Calculations on nickel manganese vanadium oxide (NiMnV₂O₇) in C2 with r2SCAN+U yield a minimum V–O interatomic distance of 1.68 Å, a minimum Ni–O interatomic distance of 2.06 Å and a minimum Mn–O interatomic distance of 2.07 Å.
With r2SCAN meta-GGA, we obtain for KCo5Se8 in C2/m a band gap E_g neglecting spin-orbit coupling (r2SCAN) of 0.09 eV.